Simulation summary

* ordered Sr0.25Ca0.75O in Pm-3m, no. 221, under biaxial strain of +3% in the (001) plane, other dimensions fixed: HSE06+BSE BSE refractive index at 589 nm 2.020
* BeSe in P4/nmm, +1% uniaxial strain along [100], other dimensions held: HSE06+BSE BSE refractive index at 589 nm 2.514
* Al2O6SnZn in R3, no. 146: G0W0+BSE BSE refractive index at 589 nm 1.924
* ordered Mg0.5Cd0.5S in P-4m2, no. 115: HSE06+BSE BSE refractive index at 589 nm 2.508
* CaCdO2 in R-3m, no. 166: HSE06+BSE BSE refractive index at 589 nm 2.174
* MgO6Sr5 in C2/m, no. 12: HSE06+BSE BSE refractive index at 589 nm 2.013
* Sr2SSe in R-3m: HSE06+BSE BSE refractive index at 589 nm 2.437
* zinc-blende magnesium selenide in F-43m, no. 216: HSE06+BSE BSE refractive index at 589 nm 2.434 [experiment: MgSe (phase not stated): refractive index = 2.44 (at 589 nm)]
* β-tellurium trioxide, uniaxial ε_[0001] = +1.6%, ε_⊥ = 0: G0W0+BSE BSE refractive index at 589 nm 2.108
* ilmenite-type magnesium metagermanate in R-3, no. 148, ε_[0001] = -2%, uniaxial: HSE06+BSE BSE refractive index at 589 nm 1.907 [experiment: unstrained MgGeO3 (phase not stated): refractive index = 1.759 (at 589 nm, greatest principal value)]
* CaO6SnY2 in R3, no. 146, under biaxial strain of +4.5% in the (10-10) plane, other dimensions fixed: G0W0+BSE BSE refractive index at 589 nm 2.071
* MgS in P42/mnm, at 6 GPa: HSE06+BSE BSE refractive index at 589 nm 2.541 [experiment: MgS (Fm-3m) at ambient pressure: refractive index = 2.268 (at 589 nm, 298 K)]
* AlKSSe in C2, no. 5: HSE06+BSE BSE refractive index at 589 nm 2.098
* ordered Hf0.75Zr0.25O2 in P-4m2, no. 115, (100) in-plane biaxial strain of -0.75%: HSE06+BSE BSE refractive index at 589 nm 2.287
* MgCdZn2S4 in P-42m: G0W0+BSE BSE refractive index at 589 nm 2.358
* Al2GaN4Sc in Cmmm, no. 65: HSE06+BSE BSE refractive index at 589 nm 2.590
* c-boron nitride, ε_[001] = +1.2%, uniaxial: HSE06+BSE BSE refractive index at 589 nm 2.256 [experiment: unstrained BN (cubic, F-43m): refractive index = 2.12]
* CaGeO8SiSr3 in C2, no. 5: HSE06+BSE BSE refractive index at 589 nm 1.835
* BaLa2O4 in Cmcm, no. 63: HSE06+BSE BSE refractive index at 589 nm 2.105
* Ba2BiTaO6 in C2/m, -2% uniaxial strain along [001]: HSE06+BSE BSE refractive index at 589 nm 2.449
* cubic perovskite barium zirconate: HSE06+BSE BSE refractive index at 589 nm 2.259
* HfO4Sn in Cmmm, no. 65, (001) in-plane biaxial strain of -1.5%: HSE06+BSE BSE refractive index at 589 nm 2.069
* 4H-SiC in P63mc, -0.5% biaxial strain in the (11-20) plane: HSE06+BSE BSE refractive index at 589 nm 2.690 [experiment: unstrained SiC (4H, P63mc): refractive index = 2.64 (at 600 nm)]
* AlGaMgSSeTe2 in P1, no. 1, (010) in-plane biaxial strain of +1%: G0W0+BSE BSE refractive index at 589 nm 2.713
* Al6N5P in P31m, no. 157: HSE06+BSE BSE refractive index at 589 nm 2.431
* GaAlN2 in P4/nmm, at 2.5 GPa: HSE06+BSE BSE refractive index at 589 nm 2.424
* Al2KRbSe4 in Pm, no. 6, using the KRbAl2S4 cell parameters: G0W0+BSE BSE refractive index at 589 nm 2.058
* rutile titanium dioxide: HSE06+BSE BSE refractive index at 589 nm 2.753 [experiment: refractive index = 2.616 (rutile, at 589 nm, lower of two principal indices)]
* ordered Rb0.5Li0.5Br in Immm, no. 71, ε_[100] = +1.5%, uniaxial: HSE06+BSE BSE refractive index at 589 nm 1.815
* PbCl2 in Fm-3m: HSE06+BSE BSE refractive index at 589 nm 2.435 [experiment: PbCl2 (cotunnite, Pnma): refractive index = 2.217 (at 589 nm)]
* wurtzite zinc sulfide in P6_3mc, no. 186, ε_[11-20] = +1.2%, uniaxial: HSE06+BSE BSE refractive index at 589 nm 2.605 [experiment: unstrained ZnS (phase not stated): refractive index = 2.356 (298 K)]
* HfLu2MgO6 in R-3, no. 148, using the MgLa2HfO6 cell parameters: HSE06+BSE BSE refractive index at 589 nm 2.086